First-principles data

r2SCAN on HSE06 geometries gives the nitrogen–fluorine complex (N_C–F_i) in 4H-SiC [P63mc] (4H polytype, charge +1, spin 1/2, on the quasi-cubic site of C, about Cs symmetry, nucleus: C with 4 Si at 1.88 to 1.92 Å, 3.12 Å from the atom with the most spin, mean of 2 alike) (remark: this charge is never the stable one) a Voronoi atomic spin population ρ of 0.012 electrons.